Simulation summary

r2SCAN on HSE06 geometries run on cubic Y2O3 in Ia-3, interstitial O next to interstitial O, charge -1, spin 1/2, about C1 symmetry, nucleus: Y with 7 O at 2.22 to 2.47 Å, 2.31 Å from the atom with the most spin (remark: this charge is never the stable one; the isotropic part lacks core polarization) finished: isotropic ⁸⁹Y hyperfine coupling a = -6.35 MHz, axial ⁸⁹Y hyperfine coupling b (A∥ = a + 2b) = -2.46 MHz